First-principles data

According to LDA, Ge9Sn2Si in Cm (-0.75% uniaxial strain along [001]) has a lattice constant a of 7.036 Å, a lattice constant b of 12.23 Å, a lattice constant c of 6.981 Å, a density of 5.382 g/cm³, a mean distance to the nearest neighbour of 2.436 Å and a shortest distance from Sn to its first shell of neighbours of 2.575 Å.
At the PBEsol level, anti-NiAs-type niobium nitride (+0.5% biaxial strain in the (0001) plane) shows a density of states within about 0.2 eV of the Fermi level of 0.209 states/eV per atom, a mean Fermi velocity of 4.761 10⁵ m/s, an energy relative to the unstrained cell of 1.207 meV/atom and a mean in-plane stress, positive in tension of 3.691 GPa.
According to MACE-MPA-0+D3(BJ) (machine-learned potential), In8TeS3Se4 in P3m1 has a volume of 29.7 Å³/atom.
According to MS2, IrCu3 in Cmmm (at 12 GPa) has a density of states within about 0.2 eV of the Fermi level of 0.528 states/eV per atom and a mean Fermi velocity of 5.209 10⁵ m/s.